| compound | symmetry | method | volume [Å³/atom] |
|---|---|---|---|
| orthorhombic Sn4GePI | Fdd2 | r²SCANh | 30.2 |